Computed values

Within DFT (PBE), ReMoO6 (P21/m) is found to have a ⟨dNN⟩ (Re site, 5-fold coordination) of 1.874 Å.